oxygen interstitial in melt-quenched amorphous InGaZnO4 (3 K/ps) (at a site where it rests at charge 0 as a peroxide ion, with O bonded to Zn at 1.97 Å, Ga at 2.11 Å, In at 2.29 Å, and O bonded to Zn at 2.08 Å, Zn at 2.14 Å) was studied in HSE06 (remark: a learned potential made the glass; not checked against measurements, and a related check on crystals missed; the RPA puts such levels lower in energy; one site in one model; includes a lasting rearrangement of the glass), where its (0/2-) CTL below the CBM equals 1.04 eV.